DFT results

DD-PBE0 on HSE06 geometries predicts that a phosphorus–vacancy defect pair (P_Ge–Vac_Si) in zinc-blende GeSi (an ordered alloy, charge -2, spin 1/2, about Cs symmetry, nucleus: Ge with 4 Si at 2.41 to 2.44 Å, 4.19 Å from the atom with the most spin, mean of 2 alike) (remark: rough, as it's sensitive to the k-mesh; the isotropic part lacks core polarization) has an isotropic ⁷³Ge hyperfine coupling a of -9.43 MHz and an axial ⁷³Ge hyperfine coupling b (A∥ = a + 2b) of -1.63 MHz.
PBEsol on HSE06 geometries predicts that a vacancy–vacancy defect pair (Vac_O–Vac_O) in hexagonal germanium(IV) oxide (charge -1, spin 1/2, about C2 symmetry, nucleus: Ge with 2 O at 1.83 Å, with the most spin) (remark: the isotropic part lacks core polarization) has an isotropic ⁷³Ge hyperfine coupling a of -415 MHz and an axial ⁷³Ge hyperfine coupling b (A∥ = a + 2b) of -6.53 MHz.